Simulation summary

1. Sc2GeCl2 (R-3m): vdW-DF-C09 electronic DOS in a window of about ±0.2 eV centered on the Fermi energy 0.264 states/eV per atom
2. Mg3HgZn4Se8 (P3m1), -3% biaxial strain in the (0001) plane: DSH theoretical Eg^dir 1.845 eV
3. AgLiWO4 (I-4): DFT (PBEsol) formation enthalpy -1.72 eV atom⁻¹
4. C26H26Cl2N2S3 (P-1): PET-MAD-S 1.6+D3(BJ) (machine-learned potential) mean atomic volume 10.7 Å^3/atom
5. ZrIr2Si (Cmcm): DFT (PBEsol) electronic DOS in a window of about ±0.2 eV centered on the Fermi energy 0.576 states/eV per atom
6. VNbO5 (P4/nmm): optB88-vdW (remark: doubtful) conduction-band effective mass 1.50 mₑ
7. TaNbO5 (Immm): SCAN (remark: doubtful: it includes the strain energy of another functional's geometry) formation enthalpy -3.02 eV atom⁻¹
8. Cd2Zn4S2TeSe3 (Cm), -1% uniaxial strain along [001]: Stillinger-Weber (force field) mean atomic volume 24.3 Å^3/atom
9. CdHgZn2S4 (I-42m): DFT (r2SCAN) conduction-band effective mass 0.15 mₑ
10. CsRbCa2Bi2 (P4mm): r2SCAN+D3(BJ) (remark: doubtful) hole effective mass (harmonic mean over directions) 2.339 mₑ
11. Cu2STe (R3m): MACE-MPA-0 (machine-learned potential) mean atomic volume 21.4 Å^3/atom
12. Ta3NbW2Ru2 (Pmm2): hybrid DFT (HSE06) electronic DOS in a window of about ±0.2 eV centered on the Fermi energy 0.250 states/eV per atom
13. B4P3As (Amm2): GFN1-xTB (tight binding) softest optical mode frequency at q = 0 (negative if unstable) 157.4 cm⁻¹
14. Mn3Zn11 (Immm), -3% biaxial strain in the (001) plane, other dimensions held: DFT (r2SCAN) total magnetic moment per atom 0.74 Bohr magnetons per atom
15. Ti2RhNiAg2Al2 (F222): hybrid DFT (HSE06) (remark: doubtful: it includes the strain energy of another functional's geometry) energy relative to the P-4m2 ordering 78.64 meV atom⁻¹
16. C3H20N4S10 (Fmm2), at 1.5 GPa: r2SCAN+D3(BJ) cell parameter a 7.424 Å, b lattice parameter 19.01 Å, lattice constant c 12.86 Å, density ρ 1.584 g/cm3, avg. NN distance rNN 1.282 Å, distance from sulfur to the closest atom in its first coordination shell 1.372 Å
17. Cs2RbTaOF5 (I4mm): DFT (PBEsol) mean atomic volume 20.5 Å^3/atom
18. Ge6SSe2Te3 (C2/m): PET-OMat-S (machine-learned potential) mean atomic volume 24.5 Å^3/atom
19. ordered SrTe0.25Se0.75 (I4/mmm): DFT (r2SCAN) hole effective mass (harmonic mean over directions) 0.442 mₑ, energy relative to the P4/mmm ordering 2.352 meV atom⁻¹
20. ZrTiNbSb (I4/mmm): SOGGA mean atomic volume 18.9 Å^3/atom
21. Ca2GaTaO6 (I4/m): WC (remark: doubtful) hole effective mass (harmonic mean over directions) 2.280 mₑ
22. NbHfPt2S8 (C2/m): r2SCAN+rVV10 theoretical electronic band gap 0.00 eV
23. BaSrHgP2 (Cmc21): hybrid DFT (HSE06) theoretical Eg^dir 1.042 eV
24. Rb4MoS4 (P-43m): HSEsol total magnetic moment per atom 0.22 Bohr magnetons per atom
25. HgAl4Sb4Te (R3m): DFT (PBEsol) formation enthalpy -0.12 eV atom⁻¹
26. HgInPS (R3m): DFT (PBEsol) formation enthalpy -0.23 eV atom⁻¹
27. YGaBr6 (Fm-3m): B3PW91 theoretical electronic band gap 2.29 eV
28. WCrSi4C6 (P3m1), +2.4% biaxial strain in the (0001) plane, other dimensions held: DFT (r2SCAN) total magnetic moment per atom 0.18 Bohr magnetons per atom
29. Mg7CdO8 (R-3m): DFT (LDA) (remark: doubtful: it includes the strain energy of another functional's geometry) formation enthalpy -2.91 eV atom⁻¹
30. BaGe2As2 (P42mc), +1.5% shear strain between [001] and [100]: hybrid DFT (HSE06) theoretical electronic band gap 0.73 eV
31. Ag2ReF6 (P-3m1): DFT (r2SCAN) (remark: without LO-TO splitting) ω_max(Γ) 619 cm⁻¹
32. VS2 (Pa-3): PBEsol+SOC total magnetic moment per atom 1.00 Bohr magnetons per atom